First-principles data

Calculations on orthorhombic AgCs2Cl4 (space group Cmmm) with hybrid DFT (HSE06) yield a calculated direct band gap of 0.69 eV, a density ρ of 3.59 g/cm³ and a signed distance to the hull of all other phases (positive above) of 25 meV atom⁻¹.
With rev-vdW-DF2, for its lowest face, we obtain for triclinic HSi2O3Br (space group P1) a surface energy γ of 0.09 J/m².